Ta(NMe2)5 adsorbed on bare β-Ga2O3(010) (coverage 0.73 per nm², reacted: split into TaC8H24N4 (on Ga and O) and C2H6N (on Ga), 1 Ta-N bond opened) was studied in rev-vdW-DF2//r²SCAN+rVV10 (remark: not checked against measurements; the surface is metastable, as it has a lower form; other products may be lower), where its energy change on reactive adsorption of the gas-phase molecule (negative if exothermic) equals -4.71 eV.

Within r²SCAN on r²SCAN+rVV10 geometries, an N atom (in C6H16HfN2; bonded to 2 C and Hf; one of 2 alike) of the adsorbed product of the step O-H* + O-Hf(NEtMe)3* → (O)2Hf(NEtMe)2* + HNEtMe (earlier: Hf(NEtMe)4 binds at O-H and loses NEtMe as HNEtMe) on amorphous SiO₂ bearing 4.1 OH groups per square nanometer (coverage 0.69 × 10¹⁴ cm⁻²) (remark: one small patch, and a learned potential made the glass; the surface is metastable, as it has a lower form; the product may have lower forms) is found to have a net Bader charge of the nitrogen atom in the ground state of -1.28 e, a Q_Bader of N (final state, incl. core-hole charge) of -1.19 e, a screening electrons gained by the adsorbate with the core hole (Bader count, which overstates charge transfer) of 0.14 and a spread of the N 1s initial-state shifts across like atoms (highest minus lowest) of 0.23 eV.

gaseous PtMe3(OH) (name: hydroxotrimethylplatinum) was studied in CCSD(T)//ωB97X-D3(BJ) (remark: not checked against measurements), where its VIE equals 8.90 eV, its IP_ad (cation rearranges during geometry optimization) equals 7.95 eV, its EA_v equals 0.37 eV, its electron affinity (adiabatic, anion in loosely held pieces) equals 1.75 eV and its vertical electron detachment energy of the weakly bound anionic fragment complex equals 2.95 eV.

Within scalar-relativistic MP2, an isolated pair of neutral Ar and Co atoms (lowest electronic state found, relative to the separate atoms) (remark: not checked against measurements; less sure, as one determinant describes the pair poorly; far from CCSD(T), as second order isn't enough) is found to have an energy relative to the separated atoms at R = 1.5 Å of 6.783 eV.

polar orthorhombic (Pca21) Hf0.5Zr0.5O2 with Sc on 6.25% of the cation sites and compensating vacancies on 1.56% of the O sites ((111) film at +1% biaxial strain, one quasi-random Hf15Zr15Sc2O63 cell, uniform polarization reversal with oxygen crossing the cation planes, through Pbcm) was studied in HSE06 on r²SCAN+rVV10 geometries, where its calculated bandgap energy (at the transition state) equals 4.96 eV.

the gas-phase dissociative electron attachment e⁻ + c-C4H8 → C4H7 (SMILES [CH]1CCC1) + H⁻ (parent molecule: cyclobutane) was studied in PBE0-D3(BJ)//ωB97X-D3(BJ) (remark: not checked against measurements), where its thermochemical threshold Eth(0 K) equals 3.44 eV.

Pd at the bcc Mo Σ9 (114)[11̄0] symmetric tilt GB (most stable site, solute coverage of 1 atom per 0.84 nm²) was studied in r2SCAN, where its r_min(Pd–Mo) measured from the solute equals 2.55 Å, its Q_Bader(Pd solute) equals -1.12 e and its Voronoi volume of the Pd solute equals 15.1 Å3.

The band of the Si-H stretch of SiH bonded to three Si (3 modes per cell) at the reacting site after the step PH3(g) → PH2* + H* (at two bonded surface atoms (bare Si and bare Si)) on otherwise H-covered Si(110) (1.3 nm² cell) was studied in rev-vdW-DF2 (remark: the product may have lower forms), where its mean bond distance of the stretching bonds equals 1.506 Å.

Within HSE06 on r²SCAN geometries, P63mc GaN containing 2.7×10²¹ cm⁻³ of Ge_N substitutional defects (6.25% of N sites) (neutral dopants in a periodic supercell, undoped r2SCAN lattice parameters, without SOC) (remark: not checked against measurements; the valence band edge is ill-defined) is found to have a calculated mean energy of the second-lowest majority-spin Ge p level in the gap (above the valence band edge) of 0.810 eV, a calculated bottom of the second-lowest majority-spin Ge p level in the gap (above the valence band edge) of 0.670 eV, a calculated top of the second-lowest majority-spin Ge p level in the gap (above the valence band edge) of 0.930 eV, a filling of the second-lowest majority-spin Ge p level in the gap of 100 % and a share on Ge of the second-lowest majority-spin Ge p level in the gap of 32 %.

SiCl₃ on the (110) surface of tungsten was studied in optB88-vdW//rev-vdW-DF2 (remark: the same calculation in rev-vdW-DF2 missed its lab check; some starts fell apart, so it may be short-lived), where its formation energy (gas-phase references: HCl, SiH₄, H₂) equals -4.47 eV.

a slab model of the orthorhombic Pca21 HfO₂ (010) surface (free-standing, 8 cation layers) (top and bottom surfaces each with 2 adsorbed H₂O per 26 Å² cell, polar direction c) was studied in PBEsol on r²SCAN+rVV10 geometries (remark: the same calculation in r2SCAN+rVV10 missed its lab check), where its specific surface energy (mean of both faces, relative to the crystal and free H2O at 0 K) equals -0.20 J/m2 and its integral adsorption energy per H₂O, starting from the uncovered film (negative for exothermic uptake) equals -1.737 eV.

Within LDA on r²SCAN geometries, the intrinsic SF on (111) in cubic indium(III) phosphide (InP) [F4̄3m, no. 216] (3% out-of-plane compression, with work against the resulting constant stress counted in the energy) is found to have a change in electron potential energy across the fault in the direction of the cation face of 0.021 eV.

tetragonal LuCuSb₂ [P4/nmm, no. 129] (after r2SCAN structural relaxation) was studied in PBEsol, where its ρλ along the a axis at constant λ equals 14.2 ×10⁻¹⁶ Ω m², its ρ₀λ product along c (constant mean free path approximation) equals 37.4 ×10⁻¹⁶ Ω m² and its resistivity-mean free path product ρλ in the constant-λ approximation (from the orientationally averaged conductivity) equals 17.9 ×10⁻¹⁶ Ω m².

atomic Cl adsorbed on Si-terminated NiSi2(111) precovered with 3.3 (EtCp) per nm² (lateral cell area: 1.54 nm²) was studied in RPBE//rev-vdW-DF2 (remark: the same calculation in rev-vdW-DF2 missed its lab check on clean surfaces; the layer rearranges into a lower form than its reference; the search may have missed a lower arrangement of the layer; the clean surface's cell may differ in width), where its ΔΔE_ads vs. clean surface (positive = weaker binding) equals 0.67 eV.

A Ga atom (bonded to 6 O at 1.95 to 2.05 Å) in amorphous In-Ga-Zn oxide (In:Ga:Zn = 2:2:1) (defect-free, quenched sample 7) was studied in r²SCAN with semicore states (remark: such values missed their lab check; a learned potential made the glass; the sign means little, as η is near 1), where its nuclear quadrupole coupling constant C_Q of ⁷¹Ga equals 5.8 MHz.

Within r²SCAN+rVV10, a slab of Pca2_1 HfO₂(001) in contact on both sides with the Si face of short-circuited CoSi₂(001) electrodes (8 cation planes thick, fluorite-type CoSi2 strained to fit the film, abrupt single-domain model, polarization counted from cubic fluorite, at the interface that the polarization points toward) (remark: not checked against measurements; the electrode is strained by up to 5.6%) is found to have an interplanar distance from the film's interfacial cation layer to the nearest electrode plane of 2.30 Å, a buckling of the first electrode layer of 0.08 Å, a Bader charge per unit area of the electrode half nearer the interface of 1.49 e/nm², an average atoms-in-molecules (AIM) charge q(O) of the film's outermost oxygen of -1.48 e and a maximum vertical offset Δz of the film's O from its outermost cations (positive toward the electrode) of 0.61 Å.

The H-H pair (Hᵢ–Hᵢ) in aluminum nitride (AlN) (charge -1, spin 1/2, about C3v symmetry, nucleus: H with 3 Al at 1.75 to 1.76 Å, part of the defect, 2.22 Å from the atom with the most spin) was studied in PBEsol on HSE06 geometries (remark: this charge is never the stable one), where its ¹H isotropic hyperfine coupling constant equals 21.0 MHz, its axial component b of the ¹H hyperfine tensor (with A∥ = a + 2b) equals 3.64 MHz and its site spin magnetisation (Voronoi-cell integration) equals 0.009 electrons.

the gas-phase dissociative electron attachment e⁻ + MoCl5(NHMe2) → MoCl5⁻ + HNMe2 was studied in r²SCAN-D4//ωB97X-D3(BJ) (remark: not checked against measurements), where its thermochemical threshold Eth(0 K) equals -2.76 eV.

4H-SiC (P63mc) doped with 7.6×10²⁰ cm⁻³ As (1.56% of the C sublattice) (periodic neutral impurity centers of 3m symmetry, hexagonal site with a first shell of 4 Si, pristine r2SCAN lattice vectors, non-SOC calculation) was studied in r2SCAN (remark: not checked against measurements; another form is close in energy, and other methods may prefer it), where its carrier group velocity at the Fermi surface divided by that of the pristine host band, corrected for the array's zone folding equals 1, its unfolded spectral weight at the Fermi level equals 97 %, its As character of the band at the Fermi surface equals 1.9 % and its projected weight of the undoped band on the atom to be replaced, at the Fermi surface equals 0.3 %.

A surface As atom (bonded to 3 Ga, and to Ga of the adsorbate; 0.2 Å below the adsorbate-free surface's top heavy atom) beside reacted GaMe3 (split into C2H6Ga (on As) and CH3 (on Ga)) on GaAs(110) (clean surface) (coverage 0.74 × 10¹⁴ cm⁻²) was studied in r²SCAN+rVV10 (remark: other products may be lower), where its distance from As to its nearest bonded Ga neighbour equals 2.42 Å, its longest As-Ga bond distance equals 2.55 Å and its d(As–Ga_ads) equals 2.43 Å.

Within r²SCAN-D4//ωB97X-D3(BJ), the gas-phase dissociation InMe(Me-amd) → In(Me-amd) + CH3 (Me-amd: N,N'-dimethylacetamidinato) (remark: not checked against measurements) is found to have a bond dissociation energy (BDE) at 0 K of 0.87 eV.

W-doped polar orthorhombic (Pca2_1) Hf₀.₅Zr₀.₅O₂ with W on 6.25% of the cation sites and compensating vacancies on 3.12% of the cation sites (stress-free cell, one SQS of composition Zr₁₅Hf₁₄W₂O₆₄, uniform +P to -P reversal, polar ↔ spacer layers) was studied in r2SCAN (remark: not checked against measurements), where its energy of the polarization-reversed state with respect to the starting state, for a fixed dopant arrangement equals 10.9 meV per formula unit and its spontaneous polarisation along c, taken as half the switched charge equals 53.2 μC cm⁻².

Within scalar-relativistic Hartree-Fock, a single gas-phase pair of neutral Si and Pd atoms (vs. Ecm, classical scattering on the repulsive part of V(r), lowest state found) (remark: not checked against measurements) is found to have a diffusion cross-section Q⁽¹⁾ at E = 100 eV of 3.62 Å², a diffusion cross-section Q⁽¹⁾ at E = 300 eV of 2.28 Å², a diffusion cross-section Q⁽¹⁾ at E = 1000 eV of 1.15 Å² and a diffusion cross-section Q⁽¹⁾ at E = 3000 eV of 0.553 Å².

The nearest metal to an H on metal at an O vacancy holding two H (charge 0) in reduced-density amorphous InGaZnO₄ (ρ = 5.53 g cm⁻³) was studied in LAK ΔSCF on r²SCAN geometries (remark: not checked against measurements; a learned potential made the glass; some sites include a lasting rearrangement of the glass), where its shift in Zn 2p core-electron binding energy (ΔCEBE) from the Zn average of the film without defects, maximum of 4 zinc sites equals 0.48 eV and its 1σ spread of the Zn 2p core-level binding-energy shift over 4 sites where that atom is Zn equals 0.27 eV.

The bound O–vacancy pair, with the vacancy on the W site, in hexagonal tungsten carbide (WC) [P6̄m2, no. 187] (O next to 5 W and 1 C, host C displaced off the lattice sites, including the vacancy's formation, O taken from H2O with release of H2, removed W referred to the pure element) was studied in r²SCAN+rVV10 on rescaled r²SCAN geometries (remark: not checked against measurements), where its heat of solution without zero-point correction equals 6.68 eV and its energy of solution corrected for zero-point vibrations using r2SCAN frequencies equals 6.47 eV.

A Si vacancy (V_Si) in 4H-silicon carbide (4H polytype, charge -3, spin 1/2, on the quasi-cubic site of Si, about Cs symmetry, nucleus: C with 4 Si at 1.88 to 1.91 Å, 2.91 Å from the atom with the most spin, mean of 2 alike) was studied in DD-PBE0 on HSE06 geometries, where its ¹³C isotropic hyperfine parameter a_iso equals 14.8 MHz, its ¹³C anisotropic hyperfine parameter b (A∥ = a + 2b) equals 4.50 MHz and its site spin magnetisation (Voronoi-cell integration) equals 0.040 electrons.

Within CCSD(T)//ωB97X-D3(BJ), the gas-phase ion-pair formation e⁻ + n-C6H14 → CH3CH2CH2CH2CH2⁺ (rearranged) + CH3⁻ + e⁻ (parent molecule: hexane) (remark: not checked against measurements) is found to have a thermochemical threshold Eth(0 K) of 10.69 eV.

Ga at the Te position (Ga_Te) in α-tellurium dioxide [P4₁2₁2, no. 92] was studied in HSE06 (remark: this charge state isn't settled), where its distance between Ga and its nearest neighbor O in the -1 charge state equals 1.81 Å, its Ga displacement from the ideal lattice site, charge state -1 equals 0.50 Å, its distance between Ga and its nearest neighbor O in the -3 charge state equals 1.80 Å and its Ga displacement from the ideal lattice site, charge state -3 equals 0.53 Å.

Within LAK on r²SCAN geometries, β-Ga₂O₃ (space group C2/m) doped with 3.2×10²¹ cm⁻³ Ta (8.33% substitution on the Ga sublattice) (periodic supercell, dopant charge state q = 0, site next to 6 O, undoped r2SCAN cell parameters, SOC not included) (remark: not checked against measurements; dopant states pin the Fermi level, so the carrier count is an estimate) is found to have a Ta contribution to the conduction band minimum of 16 % and a conduction band edge spin splitting (minority minus majority) of 0.184 eV.

Within r2SCAN, an O atom (bonded to 1 In, 1 Ga and 1 Zn; 2.68 Å from the defect) at an O vacancy holding one H (charge +1; as H on metal; the missing O was bonded to 2 Ga and 1 Zn; nearest metals Ga at 1.8 Å, Ga at 2.1 Å, Ga at 3.2 Å, Zn at 3.4 Å and Zn at 3.4 Å) in a-InGaZnO (In:Ga:Zn = 1:1:2) (remark: such values missed their lab check; a learned potential made the glass; includes a lasting rearrangement of the glass) is found to have a ¹⁷O quadrupole coupling constant (C_Q) of -5.45 MHz and an electric field gradient asymmetry parameter of 0.81.

Within RPBE//rev-vdW-DF2, the reaction Mo(HN(CH3)2)(N(CH3)2)(NH)* → Mo(N(CH3)2)(NH)* + HN(CH3)2* on Mo/N-terminated β-Mo2N(001) (remark: this method puts whole depositions too far uphill) is found to have an energy of reaction with all species adsorbed separately of -0.13 eV.

a 4-atom Ir cluster on TiN(111), with a full layer of NH in the places of the next N (unreacted with the surface) was studied in PBEsol (remark: the same calculation in r2SCAN+rVV10 missed its lab check; a lower flat form between the capping groups may have been missed; rests on an intact structure that is metastable against reacting with the surface; an idealized termination), where its energy of the heaped or upright form less the flat-lying form equals -2.14 eV.